Simulation summary

Formula  Case  Theory  Remark  Nearest C neighbor distance of the Mn solute [Å]  Nearest Ru neighbor distance of the Mn solute [Å]  Nearest Si neighbor distance of the Mn solute [Å]  q_Bader of the Mn solute [e]  Hirshfeld spin moment of the Mn solute [Bohr magnetons]  Atomic volume of the Mn solute (Voronoi) [Å3]
Mn at the coincidence boundary between Ru (0001) and 3C-SiC (111) terminated by Si  ground-state solute site, one solute per 0.76 nm² of interface, lattice-matched at 4:3 surface cells with a 30° twist, SiC strained by 1.4% and 1.4%  DFT (r2SCAN)  an idealized interface, with no sites tried inside the SiC  2.64  2.66  2.80  0.79  3.63  14.5